First-principles data

Compound	Space group	System	Functional	Result
orthorhombic CrNb5	Cmmm	-	optB88-vdW	computed E_gap 0.00 eV
tetragonal GaGeSiY	P4/mmm	-	rMGGAC	average DOS within approximately ±0.2 eV of the Fermi level 0.379 states/eV per atom
trigonal AsN5Sc6	P31m	-	GGA-PBEsol	c33 107.3 GPa; c44 61.69 GPa; Poisson's ratio (Voigt–Reuss–Hill average) 0.366; polycrystalline longitudinal sound velocity 6.637 km s⁻¹; transverse wave speed cT in a polycrystalline solid 3.050 km s⁻¹; ΘD (elastic) 410.9 K
orthorhombic Al2CoGa	Cmcm	(010)-plane biaxial strain: -1%	r²SCAN	average DOS within approximately ±0.2 eV of the Fermi level 0.345 states/eV per atom; E_strain 1.669 meV/atom; avg. in-plane stress (+ = tension) -2.045 GPa